1. substitutional Ti (on Si sites) at the Σ9 (221)[11̄0] symmetric tilt grain boundary of cubic fluorite CoSi₂, 1.27 nm² per solute atom: RPBE (remark: not checked against measurements) ΔW_sep per solute atom (Rice-Wang), as-cleaved solute site, negative for embrittlement 1.38 eV
2. gaseous RhS2, name: rhodium disulfide: G0W0@ωB97X-D3(BJ)//ωB97X-D3(BJ) (remark: not checked against measurements; a ground state's spin is unsure; a species has a lower, rearranged form) electron binding energy of occupied level 1, numbered downward from the highest with degenerate levels taken together 9.0 eV, electron binding energy of occupied level 2, numbered downward from the highest with degenerate levels taken together 9.0 eV, electron binding energy of occupied level 3, numbered downward from the highest with degenerate levels taken together 9.0 eV, electron binding energy of occupied level 4, numbered downward from the highest with degenerate levels taken together 9.1 eV, electron binding energy of occupied level 5, numbered downward from the highest with degenerate levels taken together 9.7 eV, electron binding energy of occupied level 6, numbered downward from the highest with degenerate levels taken together 10.1 eV
3. Au_6/CH₃–Si(111) (one CH₃ on each top-layer Si atom), putative global minimum, unreacted with the surface: HSE06+D3(BJ)//r²SCAN+rVV10 (remark: the same calculation in r2SCAN+rVV10 missed its lab check; may include a change of the surface itself; an atom lies within the surface; includes the cost of raising sunken adatoms to the surface; the intact adatom is only metastable; rests on an intact structure that is metastable against reacting with the surface) island binding energy per atom with respect to well-separated adatoms (> 0 if bound) 1.64 eV
4. amorphous In-Ga oxide (In:Ga = 1:2), Ga atom (bonded to 4 O; to 5 O without the defect; 3.25 Å from the defect) at an O vacancy (charge 0; the missing O was bonded to 1 In and 3 Ga; nearest metals Ga at 1.6 Å, Ga at 1.7 Å, Ga at 2.3 Å, In at 2.7 Å and Ga at 3.2 Å): LAK on r²SCAN geometries (remark: such values missed their lab check; a learned potential made the glass) ⁷¹Ga C_Q -15.2 MHz
5. breakup of surface-bound CH₃OH into adsorbed CH₃ and OH fragments on the (0001) face of ruthenium already carrying 2.9 PF₃ per square nanometer, simulation cell of 1.02 nm² in the surface plane: rev-vdW-DF2 (remark: the program warned about an electronic state) transition-state C–O bond length for the bond being broken 2.20 Å, absolute value of the transition-state imaginary frequency, frozen slab 435 cm⁻¹, net Bader charge of the adsorbate at the transition state -0.23 e, ZPE correction to the forward barrier -0.17 eV
6. monoclinic hafnium(IV) oxide in P2₁/c, defect pair of In replacing Hf and Ta replacing Hf, charge 0, atom: In with 7 O at 2.10 to 2.38 Å, part of the defect: PBEsol ΔSCF on r²SCAN geometries (remark: such values missed their lab check, which had only other elements) ΔE_B(In 3d) relative to In_Hf (q = -1) 0.25 eV
7. amorphous multicomponent oxide with In, Ga and Zn cations in a mole ratio of 3:2:1, O atom (bonded to 1 In, 2 Ga and 1 Zn; 2.34 Å from the defect) at an O vacancy holding one H (charge -1; as H on metal; the missing O was bonded to 1 In, 2 Ga and 1 Zn; nearest metals Ga at 1.8 Å, Ga at 2.2 Å, In at 2.5 Å, Ga at 3.0 Å and Zn at 3.2 Å): r2SCAN (remark: such values missed their lab check; a learned potential made the glass; it may ionize in a larger cell; metals trap two of the electrons, and in HSE06 such forms are almost never as stable as charge +1; includes a lasting rearrangement of the glass; the sign means little, as η is near 1) C_Q (e²qQ/h) of ¹⁷O -3.19 MHz, quadrupolar asymmetry 0.90
8. amorphous InZnO_x (In/Zn = 1/3), Zn atom (bonded to 4 O at 1.98 to 2.05 Å) (the higher in coupling of 2 such), sample 7, generated by quenching, no defect introduced: LAK on r²SCAN geometries (remark: such values missed their lab check; a learned potential made the glass) ⁶⁷Zn quadrupolar coupling constant C_Q 30.0 MHz
9. α-cristobalite SiO2(101) with 4.9 single silanols per nm², band of the Si-O stretch of O bonded to Hf and Si (mixed with the Hf-O stretch of O bonded to Hf and Si; one mode per cell) at the reacting site before the step O-HfCl3* + H2O2 → O-HfCl2(OOH)* + HCl (earlier: HfCl4 binds at O-H and loses Cl as HCl), 1.6 nm² cell: rev-vdW-DF2 (remark: such values missed their lab check in r2SCAN+rVV10) harmonic wavenumber 997 cm⁻¹
10. alpha-Al2O3 in R-3c, Te on O's site, net spin 1 μB at charge +5 and 0 μB at charge +4, in a metastable form at charge +4: DD-r²SCAN (remark: it has rearranged away from the named sites; an unsure charge correction; such values missed their lab check) photoluminescence linewidth at 0 K for recombination of a conduction-band electron with the defect in charge state +5 0.63 eV, free-to-bound emission linewidth at 0 K (hole capture in charge state +4) 0.67 eV
11. WF₆ on clean GaP(110), 0.80 intact molecules per nm²: ωB97M-V//r²SCAN+rVV10 (remark: the same calculation in r2SCAN+rVV10 missed its lab check) adsorption energy, negative when adsorption is favourable -0.74 eV
12. amorphous GaZnO_x (Ga/Zn = 1/2), O atom (bonded to 1 Ga and 3 Zn; 2.77 Å from the defect) at an O vacancy holding two H (charge 0; as two H on metals; the missing O was bonded to 2 Ga and 1 Zn; nearest metals Zn at 1.7 Å, Ga at 2.3 Å, Ga at 2.3 Å, Zn at 3.4 Å and Ga at 3.4 Å): LAK on r²SCAN geometries (remark: such values missed their lab check; a learned potential made the glass) C_Q (e²qQ/h) of ¹⁷O -2.35 MHz